Computed values

crystal & symmetry & functional & modulus of rigidity (Hill average) [GPa] & Hill-averaged Young's modulus [GPa] & maximum zone-centre vibrational frequency of the computational cell [cm⁻¹] & alloy formation enthalpy from the P-62m parent compounds Zr$_{6}$MnIn$_{2}$ and Zr$_{6}$MnBi$_{2}$ [meV per atom] & Poisson's ratio from the Hill-averaged bulk and shear moduli & longitudinal wave velocity of the polycrystalline aggregate [km s⁻¹] \\
\hline
Zr6MnInBi & P-6 & PET-OMat-S (machine-learned potential) & 41.43 & 108.1 & 201.6 & 0.558 & 0.304 & 4.362 \\